First-principles data

TASK predicts that Zr2TiCu (P4/mmm) has an electronic DOS in a window of about ±0.2 eV centered on the Fermi energy of 0.676 states/eV per atom and an average band velocity magnitude at E_F of 3.100 10⁵ m/s.
TM gives Ti3Pt2Si (P4/mmm) an electronic DOS in a window of about ±0.2 eV centered on the Fermi energy of 0.870 states/eV per atom.
SevenNet-l3i5 (machine-learned potential) gives PdRh2Pt (I-4m2) (remark: without LO-TO splitting) a maximum zone-center phonon frequency (no LO-TO splitting) of 184 cm-1.
DFT-LDA predicts that Sn3Pb7 (C2/m, monoclinic) (ε_biax = -2% in the (001) plane) has an electronic DOS in a window of about ±0.2 eV centered on the Fermi energy of 0.488 states/eV per atom.
rVV10 predicts that Sn3S3Se2Te (P3m1, trigonal) has a mass per unit volume of 5.271 g/cm^3, a mean nearest-neighbor separation of 2.808 angstrom, a lattice parameter along the a axis of 3.783 angstrom, a unit-cell edge length c of 18.75 angstrom and a mean distance d_avg of the 6 nearest atoms from the Sn site of 2.888 angstrom.
r2SCAN meta-GGA predicts that AlGa3N3P (R3m, rhombohedral) has a lowest zone-center optical phonon frequency (negative if imaginary) of 156.3 cm-1, an average κ_L at room temperature of 45.53 W m-1 K-1, a κ_ph(300 K) perpendicular to the c axis of 44.78 W m-1 K-1, a c-axis κ_lat at room temperature of 47.03 W m-1 K-1 and an average κ_L at room temperature (isotopically pure) of 47.05 W m-1 K-1.
r2SCAN meta-GGA gives ZnAlCu2Mg8 (P422, tetragonal) (uniaxial strain ε = +1% along [001]) (remark: without LO-TO splitting) a maximum zone-center phonon frequency (no LO-TO splitting) of 310 cm-1.
DFT (PBEsol) predicts that CsErS2 (R-3m) has a cell volume per atom of 27.7 Å³ per atom.